Calculated properties

Compound  Symmetry  Theory  Remark  Energy of mixing from InAlSe2 and InGaSe2 in the P-1 structure [meV/atom]
ordered In0.5Al0.25Ga0.25Se  P1, triclinic  HSE06 hybrid DFT  doubtful: it includes the strain energy of another functional's geometry  1.110